First-principles data

Compound & System & Functional & Remark & Result \\
\hline
an S vacancy with added 2 H near the interface of amorphous Al2O3 on monolayer MoS2 & 1.5 Å into the monolayer MoS2 from interface 1 & HSE06+D3(BJ) & one site in one model; not checked against measurements & total detachment energy of 2 H to free atoms at unchanged charge state +1 7.39 eV; total detachment energy of 2 H to free atoms at unchanged charge state 0 6.33 eV; binding energy (positive if bound) relative to 2 free H atoms (Fermi level at the VBM of monolayer MoS2) 8.10 eV; binding energy (positive if bound) relative to 2 free H atoms (Fermi level at mid-gap of monolayer MoS2) 6.44 eV; binding energy (positive if bound) relative to 2 free H atoms (Fermi level at the CBM of monolayer MoS2) 5.54 eV \\
near-interface O vacancy complexed with 2 H atoms at o-Hf₀.₅Zr₀.₅O₂(100)/a-Al₂O₃ & at a depth of 0.7 Å in amorphous Al₂O₃ from interface 1 & HSE06 & one site in one model; not checked against measurements & total detachment energy of 2 H to free atoms at unchanged charge state +1 3.99 eV; total detachment energy of 2 H to free atoms at unchanged charge state 0 6.06 eV; binding energy (positive if bound) relative to 2 free H atoms (Fermi level at the CBM of orthorhombic Hf0.5Zr0.5O2) 6.06 eV \\
normal Si–Si bond plus 2 extra H atoms near the interface of SiO₂ with Si₀.₅Ge₀.₅(001) pseudomorphically strained to Si & Si₀.₅Ge₀.₅ side of interface 1, d = 1.6 Å & HSE06 & one site in one model; includes a wider rearrangement of the stack; its depth differs with its charge; not checked against measurements & total detachment energy of 2 H to free atoms at unchanged charge state 0 4.34 eV; energy to remove 2 H atoms to the free-atom limit, Fermi level at the top of the Si₀.₅Ge₀.₅ valence band 4.34 eV; Eb relative to 2 isolated H atoms (Eb > 0 if bound), EF at midgap of Si₀.₅Ge₀.₅ 4.34 eV; energy to remove 2 H atoms to the free-atom limit, Fermi level at the bottom of the Si₀.₅Ge₀.₅ conduction band 4.34 eV \\
an O vacancy with added 2 H near the interface of amorphous La2O3 on amorphous SiO2 & 1.8 Å into the amorphous La2O3 from interface 1 & r2SCAN & one site in one model; the defect moves or rebonds away from this site; a lower structure may be missing; the passivant doesn't stay bonded at the defect; an unsure charge correction; its depth differs with its charge; not checked against measurements & binding energy of 2 H relative to free atoms (positive = bound), with the Fermi level at the valence band maximum of amorphous La₂O₃ 9.18 eV; energy released on binding 2 free H atoms, for EF at mid-gap of amorphous La₂O₃ 5.45 eV \\
O vacancy with 2 H atoms added near the interface between Al₂O₃ and Ge(001) & 0.4 Å into the amorphous Al₂O₃ from interface 1, the upper (001) face of germanium against Al₂O₃ & HISS & one site in one model; includes a wider rearrangement of the stack; its rebonding leaves an atom further out short of a bond; not checked against measurements & energy to remove 2 H atoms to the free-atom limit, Fermi level at the top of the Ge valence band 6.37 eV \\
V_Ga–2H near the a-Al₂O₃/a-InGaZnO₄ interface & at a depth of 2.2 Å in amorphous InGaZnO₄ from interface 1 & HISS & one site in one model; an unsure charge correction; the passivant doesn't stay bonded at the defect; includes a wider rearrangement of the stack; not checked against measurements & total detachment energy of 2 H to free atoms at unchanged charge state -1 9.00 eV; binding energy against dissociation into 2 free H atoms (positive = bound), at EF = EC of amorphous InGaZnO₄ 6.69 eV \\
an O vacancy with added 2 H near the interface of amorphous HfO2 on amorphous SiO2 & 1.2 Å into the amorphous HfO2 from interface 1 & HSE06 & one site in one model; a nearby site is lower; a lower state of another sort isn't counted; a lower structure may be missing; the passivant doesn't stay bonded at the defect; not checked against measurements & binding energy of 2 H relative to free atoms (positive = bound), with the Fermi level at the valence band maximum of amorphous HfO₂ 10.56 eV; energy released on binding 2 free H atoms, for EF at mid-gap of amorphous HfO₂ 5.00 eV \\
O vacancy decorated with 2 H atoms in the interfacial region of Al₂O₃ on GaN(0001) & a-Al₂O₃/GaN(0001) Ga-face, interface 1, 4.8 Å into the a-Al₂O₃ & HISS & one site in one model; a lower state of another sort isn't counted; a lower structure may be missing; the passivant doesn't stay bonded at the defect; a nearby site is lower; not checked against measurements & energy to remove 2 H atoms to the free-atom limit, Fermi level at the top of the GaN valence band 8.17 eV \\
an N vacancy with added 2 H near the interface of pseudomorphic Al0.25Ga0.75N on GaN(0001) & 1.0 Å into the Al0.25Ga0.75N from interface 1, the Ga face, (0001), of GaN against Al0.25Ga0.75N & r2SCAN & one site in one model; not checked against measurements & total detachment energy of 2 H to free atoms at unchanged charge state +3 5.22 eV; total detachment energy of 2 H to free atoms at unchanged charge state +2 3.52 eV; total detachment energy of 2 H to free atoms at unchanged charge state +1 4.32 eV; total detachment energy of 2 H to free atoms at unchanged charge state 0 4.02 eV; total detachment energy of 2 H to free atoms at unchanged charge state -1 4.03 eV; energy to remove 2 H atoms to the free-atom limit, Fermi level at the top of the GaN valence band 5.07 eV \\
an S vacancy with added 2 H near the interface of amorphous HfO2 on monolayer MoS2 & 1.5 Å into the monolayer MoS2 from interface 1 & HISS & one site in one model; the passivant doesn't stay bonded at the defect; a broken-symmetry spin state; its depth differs with its charge; not checked against measurements & total detachment energy of 2 H to free atoms at unchanged charge state +1 8.38 eV; binding energy (positive if bound) relative to 2 free H atoms (Fermi level at mid-gap of monolayer MoS2) 7.52 eV \\
defect complex V_O + 2 H near the heterointerface of an amorphous ZrO₂ film on amorphous Al₂O₃ & at a depth of 0.1 Å in amorphous Al₂O₃ from interface 1 & HISS & one site in one model; a nearby site is lower; a lower state of another sort isn't counted; not checked against measurements & total detachment energy of 2 H to free atoms at unchanged charge state 0 6.40 eV \\